Simulation summary

CCSD(T)//ωB97X-D3(BJ) run on the gas-phase dissociative ionization e⁻ + OsOCl → OsCl⁺ + O + 2 e⁻ (remark: not checked against measurements; a large triples correction) finished: thermodynamic threshold (T = 0 K) = 14.71 eV
CCSD(T)//ωB97X-D3(BJ) run on ionizing electron–RhF₂(OH) collision producing RhF₂ + OH⁺ + 2e in the gas phase (remark: not checked against measurements) finished: thermodynamic threshold (T = 0 K) = 14.97 eV
B2GP-PLYP-D3(BJ)//ωB97X-D3(BJ) run on gas-phase dissociative electron attachment e⁻ + SiH3(SMe) → SiH2(SMe) + H⁻ (remark: not checked against measurements) finished: thermodynamic threshold (T = 0 K) = 3.20 eV
ωB97M-V//ωB97X-D3(BJ) run on gas-phase dissociative electron attachment e⁻ + Mo(iPr)Cl5 → Mo(iPr)Cl4 + Cl⁻ (remark: not checked against measurements) finished: thermodynamic threshold (T = 0 K) = -2.22 eV
PBE0-D3(BJ)//ωB97X-D3(BJ) run on gas-phase dissociative ionization e⁻ + n-C3F7 → C3F6⁺ + F + 2 e⁻, parent molecule: heptafluoropropyl radical (remark: not checked against measurements) finished: thermodynamic threshold (T = 0 K) = 12.77 eV
ωB97M-V//ωB97X-D3(BJ) run on reaction SiH₃(SH)(g) + e⁻ → SiH₂(SH)⁻(g) + H(g) (remark: not checked against measurements) finished: thermodynamic threshold (T = 0 K) = 2.05 eV
PBE0-D3(BJ)//ωB97X-D3(BJ) run on the gas-phase ion-pair formation e⁻ + InMeF(dmp) → InMeF⁻ + dmp⁺ (rearranged) + e⁻, dmp: 3-dimethylaminopropyl (remark: not checked against measurements) finished: thermodynamic threshold (T = 0 K) = 6.41 eV
PBE0-D3(BJ)//ωB97X-D3(BJ) run on neutral loss of OH on electron ionization of gaseous Os(OH)₄ (products: Os(OH)₃⁺ + OH + 2 e⁻) (remark: not checked against measurements; a ground state's spin is unsure) finished: thermodynamic threshold (T = 0 K) = 10.86 eV
ωB97M-V//ωB97X-D3(BJ) run on gas-phase ion-pair formation e⁻ + RuMeF3 → RuMeF2⁺ + F⁻ + e⁻ (remark: not checked against measurements; a ground state's spin is unsure) finished: thermodynamic threshold (T = 0 K) = 9.67 eV
CCSD(T)//ωB97X-D3(BJ) run on the gas-phase ion-pair formation e⁻ + IrO2H2 → Ir(O)H2⁺ + O⁻ + e⁻ (remark: not checked against measurements; some of this molecule's thresholds have a large triples correction) finished: thermodynamic threshold (T = 0 K) = 12.60 eV
ωB97M-V//ωB97X-D3(BJ) run on gas-phase electron-impact dissociative ionization e + GaH₂(AsH₃) → GaH(AsH₃)⁺ + H + 2e (remark: not checked against measurements) finished: thermodynamic threshold (T = 0 K) = 9.21 eV
r2SCAN-D4//ωB97X-D3(BJ) run on gas-phase dissociative electron attachment e⁻ + BH2(tBu) → BH2 + tBu⁻ (remark: not checked against measurements) finished: thermodynamic threshold (T = 0 K) = 3.92 eV
PBE0-D3(BJ)//ωB97X-D3(BJ) run on gas-phase dissociative ionization e⁻ + BCl(OMe) → BCl + OCH3⁺ (rearranged) + 2 e⁻ (remark: not checked against measurements) finished: thermodynamic threshold (T = 0 K) = 11.63 eV
ωB97M-V//ωB97X-D3(BJ) run on gas-phase electron-impact dissociative ionization e + LaBr₂ → LaBr⁺ + Br + 2e (remark: not checked against measurements) finished: thermodynamic threshold (T = 0 K) = 10.08 eV
CCSD(T)//ωB97X-D3(BJ) run on ionizing electron–AlF₃(C₂H₄) collision producing AlF₃ + C₂H₄⁺ + 2e in the gas phase (remark: not checked against measurements) finished: thermodynamic threshold (T = 0 K) = 11.12 eV
B2GP-PLYP-D3(BJ)//ωB97X-D3(BJ) run on the gas-phase dissociative ionization e⁻ + InMe2(NH2) → InMe2 + NH2⁺ + 2 e⁻ (remark: not checked against measurements) finished: thermodynamic threshold (T = 0 K) = 14.33 eV
r2SCAN-D4//ωB97X-D3(BJ) run on the gas-phase ion-pair formation e⁻ + [TaCl5]2 → TaCl5⁺ + TaCl5⁻ + e⁻ (remark: not checked against measurements) finished: thermodynamic threshold (T = 0 K) = 8.34 eV
B2GP-PLYP-D3(BJ)//ωB97X-D3(BJ) run on ion-pair production in the gas phase (e + CFCl₂I → CFCl₂⁺ + I⁻ + e) (remark: not checked against measurements) finished: thermodynamic threshold (T = 0 K) = 7.08 eV
B2GP-PLYP-D3(BJ)//ωB97X-D3(BJ) run on dissociation of an isolated TaF₅(AsH₃) molecule into TaF₄(AsH₃) and F⁻ upon capture of a free electron (remark: not checked against measurements) finished: thermodynamic threshold (T = 0 K) = 2.86 eV
B2GP-PLYP-D3(BJ)//ωB97X-D3(BJ) run on SH⁻ + Sc(SH) fragmentation channel in DEA to gaseous Sc(SH)₂ (remark: not checked against measurements; a ground state's spin is unsure) finished: thermodynamic threshold (T = 0 K) = 1.67 eV
ωB97M-V//ωB97X-D3(BJ) run on gas-phase ion-pair formation e⁻ + pyrazine → C4H3N2⁺ (SMILES [c]1cnccn1) + H⁻ + e⁻ (remark: not checked against measurements) finished: thermodynamic threshold (T = 0 K) = 11.87 eV
r2SCAN-D4//ωB97X-D3(BJ) run on OH⁻ + TeO₂ fragmentation channel in DEA to gaseous TeO₂(OH) (remark: not checked against measurements) finished: thermodynamic threshold (T = 0 K) = -0.01 eV
PBE0-D3(BJ)//ωB97X-D3(BJ) run on dissociation of an isolated HfOI₂ molecule into HfI₂ and O⁻ upon capture of a free electron (remark: not checked against measurements) finished: thermodynamic threshold (T = 0 K) = 6.00 eV
B2GP-PLYP-D3(BJ)//ωB97X-D3(BJ) run on gas-phase dissociative ionization e⁻ + Si(NMe2)(OMe)2 → Si(NMe2)(OMe)⁺ + OCH3 + 2 e⁻ (remark: not checked against measurements) finished: thermodynamic threshold (T = 0 K) = 10.71 eV